Simulation summary

- aqueous Ge–Si oxidation reaction between H₂O₂ and the Ge(OH)F₂–SiH₃ molecular cluster model of SiGe, microsolvated by 3 additional H2O, c(etchant) = 1 mol/L, oxidation in multiple steps: LC-ωPBE-D3(BJ)/SMD//B3LYP-D4 (remark: this method missed its lab check; ωB97M-V's barriers for Ge and SiGe are far above those from measured etch rates) Gibbs free energy barrier at 25 °C (largest rise from the reactants or any preceding minimum) 107.5 kJ mol⁻¹, per-bond log10 TST rate (rate in s⁻¹) for 1 M etchant at T = 25 °C -6.0
- IGZO in #160, W_In defect, ordered cell, defect charge +2, 1 unpaired spin: r2SCAN meta-GGA W off-centering distance d_off 0.07 Å
- zinc-blende GaAs in F-43m, As on Ga's site next to Ga on As's site, charge -1, spin 1/2, about C3v symmetry, nucleus: As with 3 Ga at 2.46 Å and 1 As at 2.52 Å, with the most spin, mean of 3 alike: HSE06 hybrid DFT (remark: this charge is never the stable one; the isotropic part lacks core polarization; in a test radical the isotropic part was over 25% off the all-electron value) ⁷⁵As isotropic hfcc 270 MHz, axial component T of the As-75 hyperfine tensor (A∥ = a_iso + 2T) 45.8 MHz
- ferroelectric orthorhombic Hf₀.₅Zr₀.₅O₂ (space group Pca21) with 6.25% of the anion sites occupied by S, stress-free boundary conditions, one quasirandom Hf₁₆Zr₁₆O₆₀S₄ simulation cell, whole-cell polarization switching that swaps polar and spacer layers: r2SCAN+rVV10 (remark: not checked against measurements) transition-state energy for polarization switching, relative to the initial polar state 139.7 meV per formula unit, energy of the switched state relative to the initial state, with the dopant sites unchanged 85.9 meV per formula unit, ferroelectric polarization Ps along c, half of the total reversal 2P_s 60.1 μC/cm2
- TaSi2 in P6222, Fe on Ta's site, rich limits set by the pure elements or spontaneous vacancies, ignoring other compounds: r2SCAN meta-GGA (remark: not checked against measurements) solution energy of Fe under Ta-rich conditions, relative to bulk Fe 2.20 eV, solution energy of Fe under Si-rich conditions, relative to bulk Fe 0.82 eV
- amorphous Y2Si2O7, one N2 molecule, at one cell's lowest site, centred 2.6 Å from the nearest atom of the undisturbed glass, closest contact N to O 2.52 Å: r2SCAN+rVV10 (remark: not checked against measurements; a learned potential made the glass) ΔE_sol (free gas → dissolved state, negative if exothermic) 0.21 eV, zero-point energy (ZPE) contribution to the energy of solution 0.05 eV
- Li2Sn5 in P4/mbm, r2SCAN structure: DFT (PBEsol) ⟨vF⟩ 12.1 ×10⁵ m/s
- third transition state in the aqueous cleavage of the Si-Si bond of Si(SiH3)(SnH3)(OH)-SiH3 (a cluster model of SiGeSn) by HF2⁻, 3 further explicit waters, etchant at 1 mol/L, associative path; at this point: H transfer: B3LYP-D4/C-PCM Si–Si_LG distance (LG: leaving group) 4.231 Å, imaginary frequency magnitude 295 1/cm